DFT results

B2GP-PLYP-D3(BJ)//ωB97X-D3(BJ) run on gas-phase dissociative ionization e⁻ + Mo(NtBu)H → MoH + NtBu⁺ (rearranged) + 2 e⁻ (remark: not checked against measurements) finished: thermochemical threshold energy at 0 K = 10.33 eV
r2SCAN-D4//ωB97X-D3(BJ) run on gas-phase ion-pair dissociation e⁻ + RhOBr2 → RhBr2⁺ + O⁻ + e⁻ (remark: not checked against measurements; a ground state's spin is unsure) finished: thermochemical threshold energy at 0 K = 12.00 eV
ωB97M-V//ωB97X-D3(BJ) run on the gas-phase ion-pair formation e⁻ + HfH2Cl → HfHCl⁺ + H⁻ + e⁻ (remark: not checked against measurements) finished: thermochemical threshold energy at 0 K = 9.60 eV
r2SCAN-D4//ωB97X-D3(BJ) run on gas-phase dissociative electron attachment e⁻ + Mo(NtBu)F → MoF + NtBu⁻ (remark: not checked against measurements) finished: thermochemical threshold energy at 0 K = 4.42 eV
ωB97M-V//ωB97X-D3(BJ) run on gas-phase dissociative electron attachment e⁻ + Mo(NtBu)(OH)2 → Mo(OH)2 + NtBu⁻ (remark: not checked against measurements; a ground state's spin is unsure) finished: thermochemical threshold energy at 0 K = 4.46 eV
B2GP-PLYP-D3(BJ)//ωB97X-D3(BJ) run on the gas-phase ion-pair formation e⁻ + BF3(NH3) → BF3⁻ + NH3⁺ + e⁻ (remark: not checked against measurements) finished: thermochemical threshold energy at 0 K = 11.46 eV
B2GP-PLYP-D3(BJ)//ωB97X-D3(BJ) run on electron ionization of gaseous VO(NH2) with neutral loss of VO to leave NH2⁺ and 2 free electrons (remark: not checked against measurements) finished: thermochemical threshold energy at 0 K = 14.37 eV
r2SCAN-D4//ωB97X-D3(BJ) run on gas-phase ion-pair formation e⁻ + SnMeF3 → SnF3⁻ + CH3⁺ + e⁻ (remark: not checked against measurements) finished: thermochemical threshold energy at 0 K = 8.93 eV
PBE0-D3(BJ)//ωB97X-D3(BJ) run on gas-phase EI fragmentation pathway Ca(O2CH)2 + e⁻ → [Ca(O2CH)]⁺ + O2CH + 2e⁻ (remark: not checked against measurements) finished: thermochemical threshold energy at 0 K = 11.06 eV
r2SCAN-D4//ωB97X-D3(BJ) run on the gas-phase dissociative ionization e⁻ + HCOF → FCO + H⁺ + 2 e⁻ (remark: not checked against measurements) finished: thermochemical threshold energy at 0 K = 17.73 eV
PBE0-D3(BJ)//ωB97X-D3(BJ) run on gas-phase dissociative ionization e⁻ + SiBr(OMe)2 → SiBr(OMe)⁺ + OCH3 + 2 e⁻ (remark: not checked against measurements) finished: thermochemical threshold energy at 0 K = 11.67 eV
B2GP-PLYP-D3(BJ)//ωB97X-D3(BJ) run on process e⁻ + InH2(OH2) → InH(OH2)⁻ + H (DEA, gas phase, product anion as loosely associated fragments) (remark: not checked against measurements) finished: thermochemical threshold energy at 0 K = 0.98 eV
r2SCAN-D4//ωB97X-D3(BJ) run on As(SiH3)2⁻ formation through loss of neutral SiH3 in DEA to gaseous As(SiH3)3 (remark: not checked against measurements) finished: thermochemical threshold energy at 0 K = 0.55 eV
ωB97M-V//ωB97X-D3(BJ) run on dissociative ionization of gas-phase SnF2Br by electron impact to give SnF2⁺ + Br + 2e⁻ (remark: not checked against measurements) finished: thermochemical threshold energy at 0 K = 12.05 eV
ωB97M-V//ωB97X-D3(BJ) run on gas-phase dissociative ionization e⁻ + Rh(dmae)2 → Rh(dmae)⁺ + dmae + 2 e⁻, dmae: 2-dimethylaminoethoxo (remark: not checked against measurements) finished: thermochemical threshold energy at 0 K = 11.09 eV
B2GP-PLYP-D3(BJ)//ωB97X-D3(BJ) run on ionizing electron–FeI2(CO)4 collision yielding a rearranged FeI2(CO)3 cation, neutral CO and 2 free electrons in the gas phase (remark: not checked against measurements; a ground state's spin is unsure; lacks the spin-orbit correction) finished: thermochemical threshold energy at 0 K = 10.22 eV
B2GP-PLYP-D3(BJ)//ωB97X-D3(BJ) run on gas-phase dissociative ionization e⁻ + Nb(NtBu)F2 → Nb(NtBu)F + F⁺ + 2 e⁻ (remark: not checked against measurements) finished: thermochemical threshold energy at 0 K = 23.81 eV
CCSD(T)//ωB97X-D3(BJ) run on gas-phase ion-pair dissociation e⁻ + GaClBr → GaCl⁺ + Br⁻ + e⁻ (remark: not checked against measurements) finished: thermochemical threshold energy at 0 K = 8.09 eV
PBE0-D3(BJ)//ωB97X-D3(BJ) run on gas-phase ion-pair dissociation e⁻ + WSCl2 → WSCl⁺ + Cl⁻ + e⁻ (remark: not checked against measurements; a ground state's spin is unsure) finished: thermochemical threshold energy at 0 K = 9.29 eV
r2SCAN-D4//ωB97X-D3(BJ) run on gas-phase dissociative electron attachment e⁻ + Te(OMe)2 → Te(OMe)⁻ + OCH3 (remark: not checked against measurements) finished: thermochemical threshold energy at 0 K = 0.36 eV
B2GP-PLYP-D3(BJ)//ωB97X-D3(BJ) run on gas-phase ion-pair formation e⁻ + SiBr(OMe)2 → Si(OMe)2⁺ + Br⁻ + e⁻ (remark: not checked against measurements) finished: thermochemical threshold energy at 0 K = 7.25 eV
B2GP-PLYP-D3(BJ)//ωB97X-D3(BJ) run on gas-phase dissociative ionization e⁻ + MoO2Cl(OiPr) → MoOCl(OiPr)⁺ + O + 2 e⁻ (remark: not checked against measurements) finished: thermochemical threshold energy at 0 K = 14.38 eV
PBE0-D3(BJ)//ωB97X-D3(BJ) run on the gas-phase ion-pair formation e⁻ + GeF4(OH2) → GeF3(OH2)⁺ + F⁻ + e⁻ (remark: not checked against measurements) finished: thermochemical threshold energy at 0 K = 9.56 eV
PBE0-D3(BJ)//ωB97X-D3(BJ) run on gas-phase ion-pair formation e⁻ + Sn(allyl)Cl3 → SnCl3⁻ + allyl⁺ + e⁻ (remark: not checked against measurements) finished: thermochemical threshold energy at 0 K = 6.30 eV
B2GP-PLYP-D3(BJ)//ωB97X-D3(BJ) run on gas-phase ion-pair dissociation e⁻ + IrI3 → IrI2⁺ + I⁻ + e⁻ (remark: not checked against measurements; a ground state's spin is unsure) finished: thermochemical threshold energy at 0 K = 7.67 eV
r2SCAN-D4//ωB97X-D3(BJ) run on gas-phase dissociative ionization e⁻ + Pt(PMe3) → Pt + PMe3⁺ + 2 e⁻ (remark: not checked against measurements; includes a large, rough spin-orbit shift; a ground state's spin is unsure) finished: thermochemical threshold energy at 0 K = 11.02 eV
r2SCAN-D4//ωB97X-D3(BJ) run on reaction IrS3(g) + e⁻ → IrS2(g) + S⁻(g) (remark: not checked against measurements) finished: thermochemical threshold energy at 0 K = 2.08 eV
r2SCAN-D4//ωB97X-D3(BJ) run on HfCl3⁻ formation through loss of neutral NC4H8 in DEA to gaseous HfCl3(NC4H8), ligand: pyrrolidino (remark: not checked against measurements) finished: thermochemical threshold energy at 0 K = 2.88 eV
PBE0-D3(BJ)//ωB97X-D3(BJ) run on ionizing electron–CF3CH2CHF2 collision yielding a rearranged CHF2CH2 cation, neutral CF3 and 2 free electrons in the gas phase, parent molecule: 1,1,1,3,3-pentafluoropropane finished: thermochemical threshold energy at 0 K = 11.61 eV
ωB97M-V//ωB97X-D3(BJ) run on gas-phase ion-pair formation e⁻ + GaMe2(NiPr2) → GaMe(NiPr2)⁺ + CH3⁻ + e⁻ (remark: not checked against measurements) finished: thermochemical threshold energy at 0 K = 8.67 eV
CCSD(T)//ωB97X-D3(BJ) run on the gas-phase dissociative electron attachment e⁻ + HfMe(NMe2) → Hf(NMe2) + CH3⁻ (remark: not checked against measurements; the spin-orbit correction may lower a closed shell slightly too much) finished: thermochemical threshold energy at 0 K = 3.00 eV
PBE0-D3(BJ)//ωB97X-D3(BJ) run on the gas-phase dissociative ionization e⁻ + HfCl3(NMe2) → HfCl2(NMe2) + Cl⁺ + 2 e⁻ (remark: not checked against measurements) finished: thermochemical threshold energy at 0 K = 18.21 eV